First-principles data

Formula, Space group, Case, Method, Result, measured
monoclinic VNaCs₂O₄, P2₁/m, -, DFT-r2SCAN, per-axis rms displacement of Cs atoms from equilibrium at 298 K 0.138 Å; per-axis rms displacement of Na atoms from equilibrium at 298 K 0.122 Å; per-axis rms displacement of V atoms from equilibrium at 298 K 0.099 Å; per-axis rms displacement of O atoms from equilibrium at 298 K 0.138 Å, -
tetragonal Al₉HfSc₂, P4/mmm, -, PBEsol + SOC, EPC constant λ 0.26; Σλ_ν/λ for the three lowest phonon branches (ν = 1–3) 18 %; superconducting transition temperature 0.00 K; Tc^aniso 0.00 K; γ (with electron-phonon mass enhancement) 12 mJ/(K² mol of formula units); spin-summed Fermi-level DOS 0.34 per eV per atom, -
tetragonal VLi₂F₆, P4₂/mnm, -, r2SCAN+U, pressure coefficient of the highest-frequency mode 5.9 cm-1/GPa; mode Grüneisen parameter of the highest-frequency phonon 0.49; γ_min for phonon modes with ω ≥ 50 cm-1 -3.9; incompressibility 57 GPa, -
tetragonal AgCu₃, P4/nmm, -, DFT-r2SCAN, "plasma frequency 8.6 eV; vF,rms 1.15 ×10⁶ m/s; spin-summed Fermi-level DOS 0.28 per eV per atom; EPC constant λ 0.16; electron-phonon coupling parameter for transport 0.16; λtr-weighted median phonon energy 14 meV", -
SiP2Se6, R3, -, r2SCAN and r2SCAN+rVV10, largest linear electro-optic coefficient 2.93 pm/V; maximum n³r 88.7 pm/V; highest n³r normalized by the relative permittivity in the field direction 6.41 pm/V, -
tetragonal Rh₂PrGe₂, I4/mmm, -, DFT-r2SCAN, max. phonon frequency 255 cm^-1; average phonon frequency ⟨ω⟩ 161 cm^-1; Debye temperature from the first moment of the phonon density of states 309 K; largest gap in the vibrational density of states (VDOS) 35 cm^-1; zero-point vibrational energy (ZPVE) 29.9 meV atom⁻¹; isochoric specific heat capacity (298 K) 0.240 kJ/(kg K), -
kuksite (Pb₃Zn₃TeO₁₄P₂), -, -, DFT-r2SCAN, formation energy -1.83 eV atom⁻¹, -
rutile SnO₂, -, p-type conduction, HSE06 + SOC, peak relaxation-time-normalized power factor at 300 K 4.7 ×10¹⁰ W/(m K² s); peak relaxation-time-normalized power factor at 600 K 14 ×10¹⁰ W/(m K² s); peak relaxation-time-normalized power factor at 900 K 30 ×10¹⁰ W/(m K² s), -
monoclinic Al₄Gd₄O₁₁, Pm, -, r2SCAN and PBEsol, elastic stiffness C44 138 GPa; elastic stiffness C55 95.4 GPa; elastic stiffness C66 133 GPa; elastic stiffness C15 -4.6 GPa; elastic stiffness C25 -3.7 GPa; elastic stiffness C35 -0.2 GPa, -
tetragonal MoBaO₄, -, at a temperature of 600 K, DFT-r2SCAN, lattice thermal conductivity (κl) along [100] 1.5 W/m·K; phonon thermal conductivity along b 1.5 W/m·K; lattice thermal conductivity along the c axis 1.3 W/m·K, -
D022 VPt3, I4/mmm, -, DFT-r2SCAN, mean on-site force constant Φii of V 120 N/m; mean on-site force constant Φii of Pt 189 N/m, -
Ba6ZrO8, Fm-3m, -, DFT-r2SCAN, average frequency weighted by the Ba partial VDOS 96 cm^-1; average frequency weighted by the Zr partial VDOS 209 cm^-1; average frequency weighted by the O partial VDOS 297 cm^-1, -
Al₅Lu₃O₁₂ garnet, -, -, DFT-HSE06, high-frequency dielectric constant ε∞ 3.32; index of refraction 1.82; birefringence Δn 0.000; normal-incidence reflectance below the band gap 0.085; electronic polarisability 21.9 Å³ per formula unit, "refractive index = 1.8184 (garnet, at 589.3 nm)"
Al4SiO8, C2/m, electrons, r2SCAN + SOC, thermoelectric power at 900 K and a carrier density of 1e+18 cm⁻³ -524 uV/K; thermoelectric power at 900 K and a carrier density of 1e+19 cm⁻³ -328 uV/K; thermoelectric power at 900 K and a carrier density of 1e+20 cm⁻³ -148 uV/K, -
orthorhombic Al₂Ga₂As₂O₉, Pbam, at a temperature of 600 K, DFT-r2SCAN, frequency at 50% cumulative lattice thermal conductivity for 100 nm grains 73 cm^-1; frequency at 90% cumulative lattice thermal conductivity for 100 nm grains 500 cm^-1, -
Sr2Cu(AsO4)2, C2/m, at 300 K, DFT-r2SCAN, 50% thermal conductivity accumulation frequency 55 cm^-1; 90% thermal conductivity accumulation frequency 386 cm^-1, -